Simulation summary

rev-vdW-DF2 gives SiI$_{4}$ on Si-terminated tetragonal WSi$_{2}$(112) (remark: this method missed its lab check on binding energies; a pose with a barely broken bond is lower; some starts fell apart, so it may be short-lived) a harmonic free energy of adsorption at 10 Pa (200 °C) of 0.51 eV, a harmonic free energy of adsorption at 10 Pa (300 °C) of 0.77 eV and a harmonic free energy of adsorption at 10 Pa (400 °C) of 1.03 eV.
r2SCAN meta-GGA gives an O atom (neighbours Ga at 1.84 Å (which has 4 O), Ga at 1.85 Å (4 O), Ga at 2.09 Å (4 O); 2.84 Å from the defect) at an O vacancy holding one H (charge 0; as H on metal; the missing O was bonded to 3 Ga; nearest metals Ga at 1.8 Å, Ga at 1.8 Å, Ga at 2.5 Å, Ga at 3.1 Å and Ga at 3.4 Å) in am-Ga$_{2}$O$_{3}$ (remark: a learned potential made the glass; this form is never the stable one in HSE06) a net s spin on the atom (in its PAW sphere) of 0.010 electrons and a net p spin on the atom (in its PAW sphere) of 0.053 electrons.
DD-r2SCAN gives the Zr$_{\mathrm{Si}}$ defect in beta-silicon nitride (net spin 1 μB at charge -1 and 0 μB at charge -2) (remark: such values missed their lab check) an emission width at 0 K (hole capture at charge -2) of 0.75 eV.
r2SCAN+rVV10 gives Ru(EtCp)2 adsorbed on bare Co(0001) (coverage 0.68 per nm², intact) a net Bader charge on the adsorbate of -0.06 e, a work function change on adsorption of -1.28 eV and a magnitude of the adsorbate's Hirshfeld spin moment of 0.08 μB.
r2SCAN+rVV10 predicts that Cr-doped tetragonal (P42/nmc) HfO$_{2}$ with Cr on 12.5% of cation sites and compensating vacancies on 3.12% of O sites (stress-free, one quasi-random Hf28Cr4O62 cell) (remark: not checked against measurements; the tetragonal cell is distorted, and is tetragonal only on average) has a Hill bulk modulus of 214 GPa and a Hill shear modulus of 90 GPa.
r2SCAN ΔSCF on r2SCAN+rVV10 geometries gives a surface Al atom (bonded to 5 O; 1.4 Å below the adsorbate-free surface's top heavy atom) beside the adsorbed product of the step OH* + EtSH → SEt* + H2O on hydroxylated α-Al$_{2}$O$_{3}$ (0001) facet with bridge-bonded OH at a surface concentration of 15.3/nm² (coverage 0.73 per nm²) (remark: its lab check passed, but had no case like this; its calibration, in a metal, may not carry over; the product may have lower forms) a core-level Al 2p3/2 binding energy (from the vacuum level of the adsorbate-free surface, calibrated to one measured line) of 77.94 eV.
r2SCAN+rVV10 on rescaled rev-vdW-DF2 geometries gives substitutional Br at the Co site 2.1 Å below the Al/Co-terminated CoAl(110) surface (Br relaxes off the site) (remark: the same calculation in rev-vdW-DF2 missed its lab check on pure metals; the slab may have a lower magnetic state; metastable, as a structure with a displaced host atom lies over 1 eV lower) a substitution energy (Br taken from gaseous HBr minus ½ H2, Co returned to ferromagnetic solid Co) of 4.58 eV and a segregation energy (from the like site 4.1 Å deep, negative if this site is favored) of -1.69 eV.
rev-vdW-DF2 gives the elementary step SiF$_{2}$N(CH$_{3}$)$_{2}$* → N(CH$_{3}$)$_{2}$* + SiF$_{2}$* on Si-terminated IrSi(011) (b < a < c setting) (remark: not checked against measurements) a reaction energy (each species adsorbed separately) of 0.38 eV.
RPBE//rev-vdW-DF2 gives the reaction CH3N* → CH2N* + H* on W(110) (remark: not checked against measurements) a reaction energy (each species adsorbed separately) of -0.11 eV.
PBEsol ΔSCF on r2SCAN geometries gives S on O's site next to Zr on Si's site in alpha-quartz SiO2 in P3221 (charge 0, atom: S with 1 Si at 2.05 Å and 1 Zr at 2.40 Å, part of the defect) (remark: such values missed their lab check, which had only other elements) a core-level S 2p binding-energy shift (relative to S on O's site at charge 0) of -0.59 eV.
scalar-relativistic r2SCAN gives a pair of neutral Cr and Kr atoms in vacuum (lowest electronic state found, positive if the Kr end is positive) a dipole moment (0.25 Å apart) of 0.96 D, a dipole moment (0.3 Å apart) of 1.57 D, a dipole moment (0.35 Å apart) of 1.62 D, a dipole moment (0.4 Å apart) of 2.50 D, a dipole moment (0.45 Å apart) of 1.97 D and a dipole moment (0.5 Å apart) of 3.43 D.
r2SCAN+rVV10 predicts that an O atom (in ClMoO2; bonded to Mo) of the adsorbed product of the step MoO2Cl2 → MoO2Cl* + Cl* on clean Si(100)-p(2×2) surface with asymmetric dimers (coverage 0.85 per nm²) (remark: the product may have lower forms) has a bond length O-Mo of 1.66 Å and a height above the adsorbate-free surface's top heavy atom of 3.0 Å.